Simulation summary

PET-OMAD-S (machine-learned potential) predicts that AlBP2 [P3m1] (under uniaxial strain of +1.5% in the [1-100] direction) has a volume per atom of 15.8 A^3/atom.

rev-vdW-DF2 predicts that Sr2CuZnN (strontium copper zinc nitride) [P4/mmm] has a formation energy per atom of -0.33 eV per atom.

r2SCAN predicts that intermetallic Nb5Ir [Cmmm] has a volume per atom of 17.2 A^3/atom.

PBEsol gives Ca2Rh3As (calcium rhodium arsenide) [R-3m] (+1% equibiaxial strain in (0001), other strain components zero) a mean density of states in a window of roughly ±0.2 eV centred on E_F of 0.535 states/eV per atom, an E_strain of 3.112 meV atom⁻¹ and a half-trace of the in-plane stress tensor (compression negative) of 2.792 GPa.

HSE06 predicts that Sn2Si7C [R3m] (+0.75% (0001) biaxial strain) has a volume per atom of 20.8 A^3/atom.

rVV10 predicts that As2STeSe [P2/m] has a calculated band gap of 0.25 eV.

optB88-vdW gives Sc3Te2Se [P-3m1] (under uniaxial strain of -4.5% in the [0001] direction) a mean density of states in a window of roughly ±0.2 eV centred on E_F of 0.761 states/eV per atom, an E_strain of 8.407 meV atom⁻¹ and a uniaxial stress σ (positive in tension) of -2.632 GPa.

LDA gives Al4AsO3 [I4/mmm] a volume per atom of 12.9 A^3/atom.

rMS-RPBEl gives PbSiC [Imm2] a mean density of states in a window of roughly ±0.2 eV centred on E_F of 0.310 states/eV per atom.

r2SCAN gives Zr3Nb3Ir2 [Pmm2] a volume per atom of 18.3 A^3/atom.

HSE06 predicts that NbRuCo2 [P4/mmm] (+3% shear strain between [001] and [110]) has a lowest zone-centre optic mode frequency (negative when imaginary) of 174.9 cm⁻¹.

PBEsol gives W3As4 (tungsten arsenide) [I4/mmm] a formation energy per atom of 0.10 eV per atom.

PET-OMat-S (machine-learned potential) predicts that intermetallic Nb3Mo3AgAl [Pmm2] has a lowest zone-centre optic mode frequency (negative when imaginary) of 82.38 cm⁻¹.

PBEsol+SOC predicts that intermetallic V2MnRu3 [P4/mmm] (remark: not the ground state) has a net magnetic moment μ of 0.72 μB per atom.

LDA gives Sr2AlVO6 [Fm-3m] (remark: doubtful) an effective mass of electrons of 1.12 m_0.

LDA (VWN) predicts that RuIrGa2 [P4/mmm] (remark: doubtful) has an average v_F of 5.157 10⁵ m/s.